Computed values

Crystal  System  Functional  Remark  s contribution to the local spin moment in the PAW sphere [electrons]  p-orbital spin population in the atom's PAW sphere [electrons]
low-density amorphous InGaZnO4 (5.53 g/cm³)  O atom (neighbours Zn at 1.97 Å (which has 4 O), In at 2.02 Å (5 O), In at 2.11 Å (5 O); H at 1.98 Å; 1.98 Å from the defect) with the most spin in its sphere at interstitial H (charge 0; as H on metal; nearest metals In at 2.1 Å, In at 2.7 Å, In at 2.8 Å, Zn at 3.0 Å and In at 3.4 Å)  DFT (r2SCAN)  a learned potential made the glass; this form is never the stable one in HSE06  0.009  0.264